Simulation summary

HfCp(NMe2)3 on bare Al(111), coverage 0.91 × 10¹⁴ cm⁻², molecular state
functional: r2SCAN+rVV10
change in surface work function due to the adsorbate: -1.63 eV